First-principles data

| Compound | Space group | Case | lab value | Functional | Remark | Highest phonon wavenumber at q = 0 (without LO–TO splitting) [1/cm] |
|---|---|---|---|---|---|---|
| Co2RuSi6 | P-3m1 | - | - | SevenNet-0 (machine-learned potential) | without LO-TO splitting | 369 |
| Ga2Sc8LuYN12 | C2/m | - | - | PET-OMat-S (machine-learned potential) | without LO-TO splitting | 681 |
| rock-salt LuSe | Fm-3m | - | - | GGA-PBEsol | without LO-TO splitting | 192 |
| scandium gallium aluminum oxide ScGaAl2O6 | R3 | - | - | MACE-MPA-0 (machine-learned potential) | without LO-TO splitting | 687 |
| Al2GaAsSb2 | P3m1 | ε_biax = -0.75% in the (0001) plane | - | SevenNet-0 (machine-learned potential) | without LO-TO splitting | 317 |
| lithium bismuth niobium oxide Li2BiNbO6 | R-3 | - | - | vdW-DF | without LO-TO splitting | 670 |
| Ge3Si | R3m | ε_biax = +1.2% in the (11-20) plane | - | SevenNet-0 (machine-learned potential) | without LO-TO splitting | 315 |
| CuPt-type GaInAs2 | - | - | - | GGA-PBEsol | without LO-TO splitting | 246 |
| lithium antimonide Li3Sb | P4/mmm | - | - | DFT-LDA | without LO-TO splitting | 395 |
| BiSbSeTe2 | R3m | - | - | PBE+D3 | without LO-TO splitting | 173 |
| PbGe2C3 | P3m1 | - | - | GGA-PBEsol | without LO-TO splitting | 748 |
| barium scandium titanium oxide BaSc2TiO6 | R32 | - | - | MACE-MPA-0 (machine-learned potential) | without LO-TO splitting | 731 |
| tungsten molybdenum selenide WMoSe4 | P-6m2 | ε_biax = +3% in the (0001) plane | - | GFN1-xTB (tight binding) | without LO-TO splitting | 291 |
| potassium lithium tantalum oxide KLiTa2O6 | R3 | - | - | r²SCAN | without LO-TO splitting | 950 |
| MgAl | R-3m | -1% uniaxial strain along [1-100] | - | GGA-PBEsol | without LO-TO splitting | 306 |
| calcium zinc phosphide CaZn2P2 | P-3m1 | ε_biax = +1.5% in the (10-10) plane | - | MACE-MPA-0+D3(BJ) (machine-learned potential) | without LO-TO splitting | 291 |
| lutetium chromium germanide LuCrGe2 | Cmcm | - | - | PET-OMat-S (machine-learned potential) | without LO-TO splitting | 334 |
| Na2Te | Fm-3m | +2.4% uniaxial strain along [111], other dimensions held | - | PW91 | without LO-TO splitting | 152 |
| Al4Sb3Bi | P-4m2 | - | - | GGA-PBE | without LO-TO splitting | 322 |
| zirconium hafnium nitride Zr4HfN5 | R-3m | - | - | SevenNet-l3i5 (machine-learned potential) | without LO-TO splitting | 480 |
| lead indium oxide PbIn2O4 | Cc | - | - | MACE-MPA-0 (machine-learned potential) | without LO-TO splitting | 596 |
| clausthalite (PbSe) | - | ε_biax = -2% in the (111) plane | unstrained PbSe (Fm-3m): zone-centre TO phonon = 5.4 meV, or 43.6 cm⁻¹ (far-infrared reflection) | GGA-PBEsol | without LO-TO splitting | 63 |
| indium gallium sulfide InGaS2 | P4/mmm | - | - | r²SCAN | without LO-TO splitting | 254 |
| L21 Zn2AgAu | - | - | - | r²SCAN | without LO-TO splitting | 149 |